Simulation summary

[DFT (r2SCAN)] YZr3N4 (C2/m), slab: large: r²SCAN adsorption energy of H = -0.50 eV, r²SCAN adsorption energy of N = 0.18 eV, E_ads(H) − E_ads(N) (r2SCAN) = -0.68 eV
[DFT (r2SCAN)] ZrCoZn(010) slab (Cmcm), slab: large: r²SCAN adsorption energy of H = -0.59 eV
[DFT (r2SCAN)] Ti4O5(001) slab (I4/m): r²SCAN adsorption energy of H = -0.19 eV
[DFT (r2SCAN)] FeB-type zirconium monogermanide(210) slab: r²SCAN adsorption energy of H = -0.11 eV